Computed values

CdHgZn3Te5 [Imm2, no. 44] by DFT-PBEsol (remark: doubtful) => static permittivity 13.9
RbScPH [P63mc] by DFT-r2SCAN => static permittivity 8.3
Mg5SSeTe3 [R3m], +1.6% uniaxial strain along [0001], other dimensions held by DFT-r2SCAN => static permittivity 7.4
Be2CdZnTe4 [P3m1] by PBEsol+U => static permittivity 9.9
CdMg2S2Se [Imm2, no. 44] by DFT-PBEsol => static permittivity 7.8
NaGaGeSe4 [I-4] by DFT-r2SCAN => static permittivity 8.3
BaCaIn2Al2Te8 [P422, no. 89], under biaxial strain of -2% in the (001) plane by DFT-PBEsol (remark: doubtful) => static permittivity 14.0
Li6OTe2 [P-3m1, no. 164] by DFT-r2SCAN => static permittivity 17.3
Al3GaO4 [P1], +1.2% uniaxial strain along [001] by DFT-r2SCAN => static permittivity 6.7
Li2CdI4 [P-42m, no. 111], under biaxial strain of -1.2% in the (001) plane by DFT-PBEsol => static permittivity 5.8
Mg3GeTe4 [I-42m, no. 121] by DFT-r2SCAN => static permittivity 9.9
BaMg2As2O8 [R-3, no. 148], at 6 GPa by DFT-PBEsol => static permittivity 8.9
AlPS2TeSe [P1, no. 1] by DFT-PBEsol => static permittivity 10.7
Li2SrSnTe2Se2 [Fmm2] by DFT-PBEsol (remark: doubtful) => static permittivity 13.7
LaPbO2Br [I4mm], +1% biaxial strain in the (001) plane by DFT-PBEsol => static permittivity 19.8
Cs2AgAuTiS4 [C222, no. 21], at 1 GPa by DFT-r2SCAN => static permittivity 8.5
ZnCd2S3 [Cmc21, no. 36] by DFT-r2SCAN => static permittivity 8.9
Be2Sn2P3As [C2, no. 5], under biaxial strain of +1.2% in the (001) plane by DFT-PBEsol (remark: doubtful) => static permittivity 13.9
Ca4ClF7 [Pm, no. 6] by DFT-PBEsol => static permittivity 8.8
Pb2CdS2Se [Cm, no. 8], biaxially strained by +3% in the (001) plane, cell otherwise fixed by DFT-PBEsol (remark: doubtful) => static permittivity 48.6
Cs2NaAlCl6 [Fm-3m, no. 225] by DFT-r2SCAN => static permittivity 6.7
CsGaSe2 [C2/c, no. 15], at 1.5 GPa by DFT-PBEsol => static permittivity 8.4
SrCu2SiS4 [I-42m, no. 121] by r2SCAN+D3(BJ)-ATM => static permittivity 9.9
Be3CdZn3S7 [R3m, no. 160] by DFT-PBEsol => static permittivity 8.7